With HSE12s, we obtain for zinc-blende ZnO (+4.5% uniaxial strain along [001], other dimensions held) a calculated min. direct gap of 2.663 eV. As measured, unstrained ZnO (zinc blende, F-43m) has a band gap of 3.27 eV.